Simulation summary

cubic yttrium sesquioxide (Ia-3, cubic), Fe atom occupying an Y lattice site (FeY), charge 0, spin 5/2, on the Y site with 6 O at a mean 2.28 Å, about S6 symmetry, nucleus: Y with 6 O at 2.25 to 2.32 Å, 3.44 Å from the atom with the most spin, mean of 6 alike | r²SCAN on HSE06 geometries (remark: hardly checked against measurements for such a metal; the isotropic part lacks core polarization) | ⁸⁹Y isotropic hyperfine coupling constant -0.77 MHz | anisotropic ⁸⁹Y hyperfine parameter b (A∥ = a + 2b) -0.13 MHz